First-principles data

Calculations on CsHgIrF₆ (cesium mercury iridium fluoride) (P312) with r2SCAN yield a mean electron effective mass of 1.30 electron masses.

Calculations on LaVN₃ (lanthanum vanadium nitride) (P1) with r2SCAN yield a mean electron effective mass of 1.90 electron masses.